crystal	case	method	remark	Q_Bader of Hf (ground state) [e]	Bader charge on Hf in the core-hole state, including the charge of the hole [e]
hydroxylated m-HfO2(-111) with terminal and bridging OH coverages of 2.3 and 2.3 nm⁻²	surface Hf atom (bonded to 6 O, and to N of the adsorbate; 1.5 Å below the adsorbate-free surface's top heavy atom) beside the adsorbed product of the step O-H* + O-Zr(C5H5)(NMe2)2* → (O)2Zr(C5H5)(NMe2)* + HNMe2 (earlier: ZrCp(NMe2)3 binds at O-H and loses NMe2 as HNMe2), coverage 0.76 per nm²	r²SCAN on r²SCAN+rVV10 geometries	the product may have lower forms	2.63	2.75